compound & symmetry & theory & result & measured \\
\hline
LiPt3AlSi5 & Imm2, #44 & r²SCAN & ρ 8.41 g/cm3; E_coh per atom 5.06 eV atom⁻¹; electronic DOS g(E_F) 0.223 per eV per atom & - \\
Ti5Ir4 & P-3m1, #164 & r²SCAN & ρ 12.40 g/cm3; formation energy ΔE_cp relative to the most competing phases 76 meV/atom; E_coh per atom 6.59 eV atom⁻¹; electronic DOS g(E_F) 0.78 per eV per atom & - \\
LuZrN2 & Pmma, #51 & r²SCAN & ρ 9.72 g/cm3; formation energy ΔE_cp relative to the most competing phases 14 meV/atom; E_coh per atom 6.91 eV atom⁻¹; electronic DOS g(E_F) 0.21 per eV per atom & - \\
KSn2I4Br & P21/c & r²SCAN & ρ 4.47 g/cm3; formation energy ΔE_cp relative to the most competing phases 24 meV/atom; E_coh per atom 2.59 eV atom⁻¹ & - \\
Ta5Ge3 & I4/mcm & r²SCAN & ρ 14.15 g/cm3; formation energy ΔE_cp relative to the most competing phases 21 meV/atom; E_coh per atom 6.82 eV atom⁻¹; electronic DOS g(E_F) 0.41 per eV per atom & - \\
Y5V2O12 & P-1, #2 & r2SCAN+U & ρ 5.07 g/cm3; formation energy ΔE_cp relative to the most competing phases 10 meV/atom & - \\
ZnBe4PoTe4 & R3m, #160 & r²SCAN & ρ 5.60 g/cm3; formation energy ΔE_cp relative to the most competing phases 36 meV/atom; E_coh per atom 3.19 eV atom⁻¹ & - \\
Na2ZrO3 & C2/m, #12 & r²SCAN & ρ 4.13 g/cm3; formation energy ΔE_cp relative to the most competing phases -162 meV/atom; E_coh per atom 5.54 eV atom⁻¹ & Na2ZrO3 (C2/c): density = 4 g/cm³ \\
ScAl3N4 & Cm, #8 & r2SCAN+rVV10 & ρ 3.34 g/cm3; formation energy ΔE_cp relative to the most competing phases 164 meV/atom; E_coh per atom 5.99 eV atom⁻¹ & - \\
Cr3RuO6 & C2, #5 & r²SCAN & ρ 5.96 g/cm3; formation energy ΔE_cp relative to the most competing phases 43 meV/atom; E_coh per atom 5.43 eV atom⁻¹ & - \\
Tl2ReO5 & P321, #150 & r²SCAN & ρ 6.83 g/cm3; formation energy ΔE_cp relative to the most competing phases 64 meV/atom; E_coh per atom 4.61 eV atom⁻¹ & - \\
ZnInGa2As3Te & Pc & r2SCAN+rVV10 & ρ 5.54 g/cm3; formation energy ΔE_cp relative to the most competing phases 24 meV/atom; E_coh per atom 3.18 eV atom⁻¹ & - \\